IrTe5 (C2/m) was studied in r²SCAN+rVV10, where its 400–700 nm absorption cross section per volume of a sphere in water in the small-particle limit equals 18 μm²/μm³ and its 700–1350 nm absorption cross section per volume of a sphere in water in the small-particle limit equals 4.2 μm²/μm³.
Ca2LaAlO (P4/mmm) was studied in DFT (r2SCAN), where its 400–700 nm absorption cross section per volume of a sphere in water in the small-particle limit equals 21 μm²/μm³ and its 700–1350 nm absorption cross section per volume of a sphere in water in the small-particle limit equals 5.9 μm²/μm³.
Within r²SCAN+rVV10, Bi (I4/mmm, no. 139) is found to have a 400–700 nm absorption cross section per volume of a sphere in water in the small-particle limit of 7.1 μm²/μm³ and a 700–1350 nm absorption cross section per volume of a sphere in water in the small-particle limit of 2.9 μm²/μm³.
Li2CaSn (Fm-3m, no. 225) was studied in DFT (r2SCAN), where its 400–700 nm absorption cross section per volume of a sphere in water in the small-particle limit equals 8.7 μm²/μm³ and its 700–1350 nm absorption cross section per volume of a sphere in water in the small-particle limit equals 3.0 μm²/μm³.
TiV5W6 (Immm, no. 71) was studied in DFT (r2SCAN), where its 400–700 nm absorption cross section per volume of a sphere in water in the small-particle limit equals 11 μm²/μm³ and its 700–1350 nm absorption cross section per volume of a sphere in water in the small-particle limit equals 5.1 μm²/μm³.
Within DFT (r2SCAN), KCu4Se3 (P4/mmm) is found to have a 400–700 nm absorption cross section per volume of a sphere in water in the small-particle limit of 6.3 μm²/μm³ and a 700–1350 nm absorption cross section per volume of a sphere in water in the small-particle limit of 11 μm²/μm³.
Within DFT (r2SCAN), YNiIn6 (P4/mmm) is found to have a 400–700 nm absorption cross section per volume of a sphere in water in the small-particle limit of 10 μm²/μm³ and a 700–1350 nm absorption cross section per volume of a sphere in water in the small-particle limit of 4.1 μm²/μm³.
MgZr3C (Cmcm) was studied in DFT (r2SCAN), where its 400–700 nm absorption cross section per volume of a sphere in water in the small-particle limit equals 18 μm²/μm³ and its 700–1350 nm absorption cross section per volume of a sphere in water in the small-particle limit equals 6.0 μm²/μm³.
Within DFT (r2SCAN), ScTi5Ru6 (Immm, no. 71) is found to have a 400–700 nm absorption cross section per volume of a sphere in water in the small-particle limit of 7.1 μm²/μm³ and a 700–1350 nm absorption cross section per volume of a sphere in water in the small-particle limit of 2.9 μm²/μm³.
Within DFT (r2SCAN), Mg2PtIn (P4/mmm, no. 123) is found to have a 400–700 nm absorption cross section per volume of a sphere in water in the small-particle limit of 14 μm²/μm³ and a 700–1350 nm absorption cross section per volume of a sphere in water in the small-particle limit of 2.2 μm²/μm³.
La3Pt2Ge4 (C2/m, no. 12) was studied in DFT (r2SCAN), where its 400–700 nm absorption cross section per volume of a sphere in water in the small-particle limit equals 16 μm²/μm³ and its 700–1350 nm absorption cross section per volume of a sphere in water in the small-particle limit equals 6.1 μm²/μm³.
Within DFT (r2SCAN), BaTaS3 (P63/mmc, no. 194) is found to have a 400–700 nm absorption cross section per volume of a sphere in water in the small-particle limit of 8.0 μm²/μm³ and a 700–1350 nm absorption cross section per volume of a sphere in water in the small-particle limit of 8.7 μm²/μm³.
InSe (I4/mmm, no. 139) was studied in DFT (r2SCAN), where its 400–700 nm absorption cross section per volume of a sphere in water in the small-particle limit equals 6.3 μm²/μm³ and its 700–1350 nm absorption cross section per volume of a sphere in water in the small-particle limit equals 0.52 μm²/μm³.
Nb6IrAu (Pm-3) was studied in DFT (r2SCAN), where its 400–700 nm absorption cross section per volume of a sphere in water in the small-particle limit equals 9.7 μm²/μm³ and its 700–1350 nm absorption cross section per volume of a sphere in water in the small-particle limit equals 2.8 μm²/μm³.
V2CrRh (P4/mmm, no. 123) was studied in DFT (r2SCAN), where its 400–700 nm absorption cross section per volume of a sphere in water in the small-particle limit equals 8.8 μm²/μm³ and its 700–1350 nm absorption cross section per volume of a sphere in water in the small-particle limit equals 3.8 μm²/μm³.
Y4GaSe3 (Pm-3m, no. 221) was studied in DFT (r2SCAN), where its 400–700 nm absorption cross section per volume of a sphere in water in the small-particle limit equals 26 μm²/μm³ and its 700–1350 nm absorption cross section per volume of a sphere in water in the small-particle limit equals 10 μm²/μm³.
Within DFT (r2SCAN), Ta2VMn (P4/mmm, no. 123) is found to have a 400–700 nm absorption cross section per volume of a sphere in water in the small-particle limit of 10 μm²/μm³ and a 700–1350 nm absorption cross section per volume of a sphere in water in the small-particle limit of 5.0 μm²/μm³.
BaPtGe2Si (I4mm, no. 107) was studied in DFT (r2SCAN), where its 400–700 nm absorption cross section per volume of a sphere in water in the small-particle limit equals 14 μm²/μm³ and its 700–1350 nm absorption cross section per volume of a sphere in water in the small-particle limit equals 6.3 μm²/μm³.
Co4Ir (I4/m, no. 87) was studied in DFT (r2SCAN), where its 400–700 nm absorption cross section per volume of a sphere in water in the small-particle limit equals 12 μm²/μm³ and its 700–1350 nm absorption cross section per volume of a sphere in water in the small-particle limit equals 3.9 μm²/μm³.
Sr2CuAu3Sb4 (P-4m2, no. 115) was studied in r²SCAN+rVV10, where its 400–700 nm absorption cross section per volume of a sphere in water in the small-particle limit equals 14 μm²/μm³ and its 700–1350 nm absorption cross section per volume of a sphere in water in the small-particle limit equals 8.1 μm²/μm³.
YGaGe (I41md, no. 109) was studied in DFT (r2SCAN), where its 400–700 nm absorption cross section per volume of a sphere in water in the small-particle limit equals 16 μm²/μm³ and its 700–1350 nm absorption cross section per volume of a sphere in water in the small-particle limit equals 5.1 μm²/μm³.
Within r²SCAN+rVV10, BaPtSb2 (Cmcm, no. 63) is found to have a 400–700 nm absorption cross section per volume of a sphere in water in the small-particle limit of 19 μm²/μm³ and a 700–1350 nm absorption cross section per volume of a sphere in water in the small-particle limit of 7.5 μm²/μm³.
CoNi4Ga5 (P4/mmm, no. 123) was studied in DFT (r2SCAN), where its 400–700 nm absorption cross section per volume of a sphere in water in the small-particle limit equals 21 μm²/μm³ and its 700–1350 nm absorption cross section per volume of a sphere in water in the small-particle limit equals 9.4 μm²/μm³.
Mn6C2N (P-31m, no. 162) was studied in DFT (r2SCAN), where its 400–700 nm absorption cross section per volume of a sphere in water in the small-particle limit equals 14 μm²/μm³ and its 700–1350 nm absorption cross section per volume of a sphere in water in the small-particle limit equals 4.9 μm²/μm³.
Within DFT (r2SCAN), Nb3RhC (Cmcm, no. 63) is found to have a 400–700 nm absorption cross section per volume of a sphere in water in the small-particle limit of 13 μm²/μm³ and a 700–1350 nm absorption cross section per volume of a sphere in water in the small-particle limit of 3.8 μm²/μm³.
Within DFT (r2SCAN), Y4Mg3Ir2 (P2/m, no. 10) is found to have a 400–700 nm absorption cross section per volume of a sphere in water in the small-particle limit of 23 μm²/μm³ and a 700–1350 nm absorption cross section per volume of a sphere in water in the small-particle limit of 6.4 μm²/μm³.
YRh2Al5 (Immm, no. 71) was studied in DFT (r2SCAN), where its 400–700 nm absorption cross section per volume of a sphere in water in the small-particle limit equals 18 μm²/μm³ and its 700–1350 nm absorption cross section per volume of a sphere in water in the small-particle limit equals 5.5 μm²/μm³.
La2Pd3Si (Pmm2, no. 25) was studied in DFT (r2SCAN), where its 400–700 nm absorption cross section per volume of a sphere in water in the small-particle limit equals 19 μm²/μm³ and its 700–1350 nm absorption cross section per volume of a sphere in water in the small-particle limit equals 5.8 μm²/μm³.
Fe7Rh (Im-3m, no. 229) was studied in DFT (r2SCAN), where its 400–700 nm absorption cross section per volume of a sphere in water in the small-particle limit equals 14 μm²/μm³ and its 700–1350 nm absorption cross section per volume of a sphere in water in the small-particle limit equals 5.5 μm²/μm³.
Within DFT (r2SCAN), Mg5NiPt4 (P4/mmm, no. 123) is found to have a 400–700 nm absorption cross section per volume of a sphere in water in the small-particle limit of 19 μm²/μm³ and a 700–1350 nm absorption cross section per volume of a sphere in water in the small-particle limit of 4.3 μm²/μm³.
Within DFT (r2SCAN), BaPdInSn2 (I4mm) is found to have a 400–700 nm absorption cross section per volume of a sphere in water in the small-particle limit of 20 μm²/μm³ and a 700–1350 nm absorption cross section per volume of a sphere in water in the small-particle limit of 5.3 μm²/μm³.
SrYRh4 (F-43m, no. 216) was studied in DFT (r2SCAN), where its 400–700 nm absorption cross section per volume of a sphere in water in the small-particle limit equals 16 μm²/μm³ and its 700–1350 nm absorption cross section per volume of a sphere in water in the small-particle limit equals 2.7 μm²/μm³.